We ran HSE06 ΔSCF on r2SCAN geometries on the F_O–v_Zn pair in ZnO (zinc monoxide) (charge -1, atom: Zn with 3 O at 1.93 to 1.95 Å and 1 F at 2.04 Å, 2.0 Å from the defect) (remark: such values missed their lab check, which had only other elements) and found that its Zn 2p core-level shift (CLS) referenced to the ideal bulk crystal is 0.20 eV. When a Zn atom (neighbours O at 1.87, 1.88, 2.07 and 2.21 Å; nearest metal Zn at 2.88 Å; 2.3 Å from the defect) at an O vacancy (charge +2; the missing O was bonded to 1 Ga and 3 Zn; nearest metals Zn at 1.8 Å, Zn at 2.3 Å, Zn at 2.3 Å, Ga at 2.3 Å and Ga at 3.2 Å) in a-In–Ga–Zn–O with cation ratio In:Ga:Zn = 1:1:4 is calculated with LAK ΔSCF on r2SCAN geometries (remark: not checked against measurements; a learned potential made the glass; includes a lasting rearrangement of the glass; without the cell's charged background, about 0.2 eV higher per unit of positive charge), the Zn 2p core-level binding energy shift relative to the Zn average in the defect-free film is -0.14 eV. We ran HSE06 ΔSCF on r2SCAN geometries on a Zn atom (neighbours O at 1.83, 1.88 and 1.97 Å; nearest metal Zn at 2.80 Å; 2.24 Å from the defect) at interstitial H (charge +1; as a hydroxyl; nearest metals Zn at 2.2 Å, Ga at 2.4 Å, Zn at 2.6 Å, Zn at 2.7 Å and In at 2.7 Å) in InGaZnO4 quenched into the amorphous state at 270 K ps⁻¹ (remark: not checked against measurements; a learned potential made the glass; without the cell's charged background, about 0.2 eV higher per unit of positive charge) and found that its Zn 2p core-level binding energy shift relative to the Zn average in the defect-free film is 1.16 eV. We ran r2SCAN ΔSCF on a Zn atom (with a share of the trapped electrons; neighbours O at 1.98, 2.04 and 2.19 Å; nearest metal Ga at 2.37 Å; 2.45 Å from the defect) at interstitial H (charge -1; as a hydroxyl; nearest metals Ga at 2.3 Å, Zn at 2.5 Å, Ga at 2.8 Å, Zn at 2.8 Å and Ga at 2.9 Å) in a-In–Ga–Zn–O with cation ratio In:Ga:Zn = 1:3:2 (remark: not checked against measurements; a learned potential made the glass; metals trap two of the electrons, and in HSE06 such forms are almost never as stable as charge +1; without the cell's charged background, about 0.2 eV higher per unit of positive charge) and found that its Zn 2p core-level binding energy shift relative to the Zn average in the defect-free film is 0.07 eV. When a Zn atom (neighbours O at 1.93, 1.95, 1.98 and 2.06 Å; nearest metal Zn at 2.88 Å) in a-In–Ga–Zn–O with cation ratio In:Ga:Zn = 5:1:3 (defect-free, quenched sample 3) is calculated with r2SCAN ΔSCF (remark: not checked against measurements; a learned potential made the glass), the Zn 2p core-level binding energy shift relative to the Zn average in the defect-free film is -0.06 eV. When a Zn atom (neighbours O at 1.96, 2.00, 2.06, 2.11 and 2.17 Å; nearest metal Ga at 2.75 Å; 3.37 Å from the defect) at an O vacancy (charge +2; the missing O was bonded to 3 Ga; nearest metals Ga at 2.4 Å, Ga at 2.5 Å, Ga at 2.6 Å, Ga at 2.8 Å and Zn at 3.0 Å) in a-GaZnO (Ga:Zn = 2:1) is calculated with LAK ΔSCF on r2SCAN geometries (remark: not checked against measurements; a learned potential made the glass; includes a lasting rearrangement of the glass; without the cell's charged background, about 0.2 eV higher per unit of positive charge), the Zn 2p core-level binding energy shift relative to the Zn average in the defect-free film is -0.42 eV. We ran r2SCAN ΔSCF on a Zn atom (neighbours O at 1.92, 1.93, 2.01 and 2.07 Å; nearest metal Ga at 3.07 Å; 2.28 Å from the defect) at interstitial H (charge +1; as a hydroxyl; nearest metals Zn at 2.3 Å, Ga at 2.4 Å, Zn at 2.7 Å, In at 2.8 Å and Ga at 2.9 Å) in a-In–Ga–Zn–O with cation ratio In:Ga:Zn = 3:1:2 (remark: not checked against measurements; a learned potential made the glass; without the cell's charged background, about 0.2 eV higher per unit of positive charge) and found that its Zn 2p core-level binding energy shift relative to the Zn average in the defect-free film is 0.48 eV. When a Zn atom (neighbours O at 1.93, 2.12 and 2.18 Å; H at 1.56 Å; nearest metal Ga at 3.01 Å; 1.56 Å from the defect) at interstitial H (charge -1; as H on metal; nearest metals Zn at 1.6 Å, Ga at 2.6 Å, Ga at 2.7 Å, Ga at 3.1 Å and Ga at 3.1 Å) in a-In–Ga–Zn–O with cation ratio In:Ga:Zn = 2:3:1 is calculated with r2SCAN ΔSCF (remark: not checked against measurements; a learned potential made the glass; usually not the lowest form at this charge; without the cell's charged background, about 0.2 eV higher per unit of positive charge), the Zn 2p core-level binding energy shift relative to the Zn average in the defect-free film is 0.19 eV.